First-principles data

| Crystal | Space group | Case | Functional | Remark | Result | lab value |
|---|---|---|---|---|---|---|
| chalcopyrite As₂CdSn (110) | - | 8.7 Å film | HSE06+D3(BJ) | - | calculated minimum direct band gap 1.361 eV | bulk As2CdSn (chalcopyrite, I-42d): band gap 0.26 eV |
| In2TeSe | R3m | sheet, 3 layers | HSE06@PBE | - | calculated energy band gap 1.00 eV | - |
| HfO₄Zr | P4̄m2, no. 115 | neutral missing Hf atom (V_{Hf}), 24-atom cell | SCAN | - | calculated width of the largest electronic gap close to E_F 2.803 eV; calculated occupied-unoccupied gap 0.880 eV | - |
| GaInPSb | R3m, no. 160 | neutral missing Ga atom (V_{Ga}), 28-atom cell, from the pure elements | DFT (LDA) | doubtful: it includes the strain energy of another functional's geometry | formation energy E_f 0.94 eV | - |
| Fe₂MnNi₉ (0001) | P3̄m1, no. 164 | 18.2 Å film | DFT-PBEsol | - | DOS within ~0.2 eV of E_F 0.829 states/eV per atom; spin polarization near E_F -47.85 %; max. atomic spin moment m_s 3.067 μB | - |
| w-BN | P6₃mc, no. 186 | neutral N-on-B antisite defect (N_{B}), 36-atom cell, N-rich | SevenNet-l3i5 (machine-learned potential) | - | formation energy E_f 4.78 eV | - |
| Bi5SbTe8Se | - | sheet | PET-OMat-S (machine-learned potential) | - | E_mix (reference: Bi₅SbTe₉ and Bi₅SbSe₉ sheets of the same type) 4.870 meV/atom | - |
| Al₅Co | P2/m, no. 10 | neutral missing Al atom (V_{Al}) (next to 8 Al and 4 Co), under +2% of biaxial strain in the (001) plane ({111} on the underlying cubic axes), 24-atom cell | DFT-PBE | - | avg. 1NN radial relaxation around the defect (+ outward, − inward) -0.046 angstrom; greatest distance moved by any host atom 0.522 angstrom | - |
| TaNbO5 | Cm | (010) surface, 5.8 Å film | DFT-PBEsol | doubtful: it includes the strain energy of another functional's geometry | surface energy γ 0.79 J/m2 | - |
| LiMnAs | P4/nmm | neutral Li-on-As antisite, 24-atom cell | DFT-r2SCAN | - | total spin moment per cell 0.000 μB; max. atomic spin moment m_s 3.810 μB | - |
| Ta3Nb3C4P2 | R32 | - | DFT (LDA) | - | DOS within ~0.4 eV of E_F 0.505 states/eV per atom | - |
| CuO (101) | P4₂/mmc, no. 131 | 7.6 Å film | BLYP | - | DOS within ~0.2 eV of E_F 0.722 states/eV per atom | - |
| gamma-Ge3N4 | Fd-3m | S substituting for N, 1 in 16 | PET-OMAD-S (machine-learned potential) | - | substitution energy 1.83 eV | - |
| FeSb₂ | - | (010) film, about 10 Å thick, with As for the outermost Sb | DFT-PBE | - | vacuum work function 4.77 eV | - |
| SnSi3 | Cmcm | (001) surface, 6.0 Å film, hydrogen-capped | GLLB-SC | - | calculated energy band gap 2.26 eV | - |
| bcc Ta | - | - | DFT-PBEsol | - | DOS within ~0.4 eV of E_F 1.247 states/eV per atom | - |
| Co₆Ge₄MgSi₂ | P6̄m2, no. 187 | - | DFT-r2SCAN | doubtful: the cell and its end members may not have kept one structure | MgCo₆Ge₆–MgCo₆Si₆ mixing energy (P6/mmm endmembers as reference) -1.754 meV/atom | - |
| beta-N₄Si₃ (0001) | P6₃/m, no. 176 | 7.3 Å film | vdW-DF | - | valence band maximum below the vacuum level 5.81 eV | - |
| InN₂Sc (110) | P4/mmm, no. 123 | 9.1 Å film | DFT-PBE | doubtful: the gap is so narrow that the bands may be crossed or inverted | calculated minimum direct band gap 0.633 eV | - |
| Al₄As₄Ga₂PSb | C222, no. 21 | - | PBE+D3(BJ) | - | average electron effective mass 0.15 m0 | - |
| Hf₂NbTaTe₈ | C2/m, no. 12 | - | rev-vdW-DF2 | - | DOS within ~0.4 eV of E_F 0.533 states/eV per atom; HfTaTe₄–HfNbTe₄ mixing energy (P2/m endmembers as reference) -0.485 meV/atom | - |
| LaNi2As2 | P4/nmm | (100) surface, 8.5 Å film | DFT-PBE | - | DOS within ~0.2 eV of E_F 0.707 states/eV per atom | - |
| Ti2Ni2GeSi | P21/m | (010) surface, 3.7 Å film | DFT-PBEsol | - | surface energy γ 2.32 J/m2 | - |
| InN₄ScY₂ (112̄0) | R3m, no. 160 | 8.4 Å film | DFT (LDA) | doubtful: it includes the strain energy of another functional's geometry | surface energy γ 2.50 J/m2 | - |